Computed values

At the r²SCAN level, Ga9Pt2Ba3 (Immm) shows a ⟨q_Bader⟩(Ba) of 1.19 e, a ⟨q_Bader⟩(Pt) of -1.25 e and a ⟨q_Bader⟩(Ga) of -0.12 e.
At the HSE level, CrCaF5 (P2_1/c) shows a magnitude of the largest Cr magnetic moment within atomic spheres of 2.38 μB.
At the r²SCAN level, AuNb4C2O (P-6m2) shows a reflectance at 450 nm of 49 %, a reflectance at 550 nm of 56 %, a reflectance at 633 nm of 59 % and a reflectance at 650 nm of 60 %.
At the HSE level, Dy4GaSbS9 (Aea2) (remark: 4f levels left out) shows a theoretical minimum direct energy gap of 3.18 eV, a theoretical band-gap energy (incl. SOC) of 3.08 eV and a theoretical direct gap E_g,dir with spin-orbit coupling included of 3.11 eV. Experimentally, Dy4GaSbS9 (Aea2) has a band gap of 2.58 eV (orthorhombic).
According to r²SCAN, OsCs3F7 (P4/mbm) has an energy above the convex hull of 0.0 meV/atom, a cohesive energy (E_coh) of 4.08 eV/atom, a crystal density of 5.28 g/cm^3 and an energy of formation including the spin-orbit interaction of -2.602 eV/atom.
According to r²SCAN+rVV10, SnCl2·2H2O (P21/c) has an electron effective mass along [001] of 0.77 m₀, an electron effective mass along the b axis of 1.6 m₀ and a conduction-band effective mass along the bc-plane normal of 4.1 m₀.
At the r²SCAN level, Zn5ScY4 (P4/mmm) shows a wavelength of the reflectance dip of 400 nm and a dip reflectance of 46 %.
At the r²SCAN+rVV10 level, Tl6Hg3SeS2 (C2/m) shows an ω_p of 2.71 eV, a r.m.s. Fermi speed of 6.79 ×10⁵ m/s, a product of resistivity and mean free path of 48.2 ×10⁻¹⁶ Ω m², a lowest plasma frequency ω_p of 2.56 eV, an ω_p,max of 2.97 eV and an electrical resistivity times electron mean free path (ρ·λ) for transport along the best axis of 41.1 ×10⁻¹⁶ Ω m².